DFT results

Compound, Symmetry, System, Functional, Density of electronic states g(E) within roughly 0.2 eV on either side of the Fermi level [states/eV per atom]
Hf₅N₄, #87, "(100)-oriented surface, 7.1 Å thin film", BLYP, 0.488